Simulation summary

amorphous Si0.311C0.27N0.419:H (26 at.% H, ρ = 2.621 g/cm³) by r2SCAN+rVV10 (remark: a learned potential made the glass) -> high-frequency dielectric constant 4.37, ε_static 7.80
amorphous ZrO2, vanadium on the Zr site by HSE (remark: this method failed its lab check; a learned potential made the glass) -> std. dev. of the +1/0 charge transition level (above VBM, over sites) 0.48 eV, std. dev. of the 0/-1 charge transition level (above VBM, over sites) 0.27 eV, std. dev. of the -1/-2 charge transition level (above VBM, over sites) 0.32 eV
amorphous Se-Te-Ge (36 at.% Te and 14 at.% Ge, balance Se) by r2SCAN+rVV10 (remark: a learned potential made the glass) -> harmonic heat capacity at 100 K 0.195 kJ/(kg K), harmonic heat capacity at 150 K 0.225 kJ/(kg K), harmonic heat capacity at 200 K 0.239 kJ/(kg K), harmonic heat capacity at 250 K 0.246 kJ/(kg K), harmonic heat capacity at 300 K 0.250 kJ/(kg K), harmonic heat capacity at 400 K 0.255 kJ/(kg K)
amorphous tantalum aluminum titanium oxide (Al/(Ta+Al+Ti) = 0.27, Ti/(Ta+Al+Ti) = 0.08) by r2SCAN+rVV10 (remark: a learned potential made the glass) -> mass per unit volume 6.56 g cm⁻³
amorphous Ca7Ti2La by r²SCAN (remark: a learned potential made the glass; the alloy has partly unmixed; some cells are partly ordered) -> harmonic heat capacity at 100 K 0.374 kJ/(kg K), harmonic heat capacity at 150 K 0.428 kJ/(kg K), harmonic heat capacity at 200 K 0.450 kJ/(kg K), harmonic heat capacity at 250 K 0.462 kJ/(kg K), harmonic heat capacity at 300 K 0.468 kJ/(kg K), harmonic heat capacity at 400 K 0.475 kJ/(kg K)
amorphous Ta58Zr42 oxide by r2SCAN+rVV10 (remark: a learned potential made the glass) -> mass per unit volume 6.96 g cm⁻³
amorphous indium gallium germanium oxide (Ga/(In+Ga+Ge) = 0.28, Ge/(In+Ga+Ge) = 0.27) by r2SCAN+rVV10 (remark: a learned potential made the glass) -> density (d) 5.761 g cm⁻³, Young's modulus 100.901 GPa, ⟨CN_cation⟩ 5.113, avg. bond length 2.005 Å, ΔE_form -1.835 eV atom⁻¹
amorphous Si74B14Al12 oxide by r2SCAN+rVV10 (remark: a learned potential made the glass; this method failed its lab check; its conductivities tend to be low) -> k_AF (T = 100 K) 0.437 W/m-K, k_AF (T = 150 K) 0.609 W/m-K, k_AF (T = 200 K) 0.729 W/m-K, k_AF (T = 250 K) 0.817 W/m-K, k_AF (T = 400 K) 0.974 W/m-K, k_AF (T = 500 K) 1.03 W/m-K
amorphous silicon lanthanum magnesium oxide (La/(Si+La+Mg) = 0.36, Mg/(Si+La+Mg) = 0.09) by r2SCAN+rVV10 (remark: a learned potential made the glass) -> harmonic heat capacity at 100 K 0.209 kJ/(kg K), harmonic heat capacity at 150 K 0.306 kJ/(kg K), harmonic heat capacity at 200 K 0.382 kJ/(kg K), harmonic heat capacity at 250 K 0.442 kJ/(kg K), harmonic heat capacity at 300 K 0.489 kJ/(kg K), harmonic heat capacity at 400 K 0.558 kJ/(kg K)
amorphous Ge2As3Sb2Te3 by r2SCAN+rVV10 (remark: a learned potential made the glass; its conductivities tend to be high) -> Cahill-Watson-Pohl minimum thermal conductivity at T = 300 K 0.29 W/m-K, κ_min (Cahill-Pohl, high-T limit) 0.30 W/m-K, speed of sound (longitudinal) 2.52 km/s, shear-wave velocity V_S 1.37 km/s
amorphous Zr-Ni-Mo (22 at.% Ni and 6 at.% Mo, balance Zr) by r²SCAN (remark: a learned potential made the glass) -> Kubo-Greenwood resistivity at 300 K 153 μΩ·cm
amorphous Si0.37C0.452N0.178:H (27 at.% H, ρ = 2.168 g/cm³) by r2SCAN+rVV10 (remark: a learned potential made the glass; this method failed its lab check; its conductivities tend to be low) -> k_AF (T = 600 K) 0.978 W/m-K